Computed values

## STe$_4$Zn$_5$ (space group Imm2)
r2SCAN+rVV10 results
density: 5.52 g/cm³
energy above competing phases: 30 meV/atom
cohesive energy: 2.74 eV/atom

## Ca$_3$GeH$_2$ (space group Cmcm)
DFT-r2SCAN results
density: 2.65 g/cm³
energy above competing phases: 23 meV/atom
cohesive energy: 3.15 eV/atom

## Ca$_2$Pd$_3$ (space group Cmce)
DFT-r2SCAN results
density: 6.28 g/cm³
energy above competing phases: 9 meV/atom
cohesive energy: 3.98 eV/atom
states at Fermi level: 0.25 per eV per atom

## InBF4 (space group Pnma)
DFT-r2SCAN results
density: 3.62 g/cm³
energy above competing phases: -104 meV/atom
cohesive energy: 4.74 eV/atom

## InNb$_3$O$_9$ (space group P2$_1$)
r2SCAN+rVV10 results
density: 5.75 g/cm³
energy above competing phases: 58 meV/atom
cohesive energy: 6.44 eV/atom

## CsNaO$_3$Ti (space group Cmcm)
DFT-r2SCAN results
density: 4.43 g/cm³
energy above competing phases: -2 meV/atom
cohesive energy: 5.14 eV/atom

## CaCd$_2$ (space group Imma)
DFT-r2SCAN results
density: 5.62 g/cm³
energy above competing phases: -41 meV/atom
cohesive energy: 1.78 eV/atom
states at Fermi level: 0.56 per eV per atom

## NiAuIn2 (space group P-3m1)
DFT-r2SCAN results
density: 10.25 g/cm³
energy above competing phases: 31 meV/atom
cohesive energy: 3.42 eV/atom
states at Fermi level: 0.40 per eV per atom